Computed values

| compound | case | theory | remark | solute trapping energy at the most stable trap site relative to an interstitial site in bulk Au, negative if trapped [eV] |
|---|---|---|---|---|
| grain-boundary N in fcc Au, S11 (113)[1-10] symmetric tilt boundary | solute coverage of one atom per 0.71 nm² | RPBE | the same calculation in r2SCAN missed its lab check | -0.26 |